Simulation summary

Calculations on Ca2Bi2Te5 (space group P-3m1) with r²SCAN+rVV10 yield a formation enthalpy of -0.99 eV atom⁻¹.